Task: estimate the SevenNet-l3i5 (machine-learned potential) result for Cu3Se2 (#155).
Answer: bulk modulus K 69 GPa

Task: estimate the HISS result for C6H5ClN2 (#2) (under 6 GPa).
Answer: calculated band-gap energy 3.61 eV